First-principles data

| Formula | System | Theory | Remark | log10 of the reverse rate constant in s⁻¹ at 300 °C, per site at unit coverages |
|---|---|---|---|---|
| reaction Ti(C6H6)2* → Ti(cyclo[CCHCHCHCHCH])(C6H6)* + H* on Si-terminated C54-TiSi2(111) precovered with 15.4 Si per nm² | lateral cell area: 1.82 nm² | harmonic transition-state theory on optB88-vdW//rev-vdW-DF2 | the same calculation in rev-vdW-DF2 missed its lab check on clean surfaces' barriers; the surface itself rearranges; the layer rearranges into a lower form than its reference; the barrier may be too high, as the path starts above the reactants' lowest state; the layer is metastable; the barrier may be too low, as DFT didn't follow the whole path | -9.2 |
| reaction step from Zn(C$_{2}$H$_{5}$)$_{2}$F* and MoO$_{2}$F* to MoO$_{2}$(C$_{2}$H$_{5}$)F* and Zn(C$_{2}$H$_{5}$)F* on the Mo(110) facet | - | harmonic transition-state theory on RPBE//rev-vdW-DF2 | the barrier may be far too high, as the path may not begin at the reactant's lowest pose; only an estimate, as no saddle converged | 7.1 |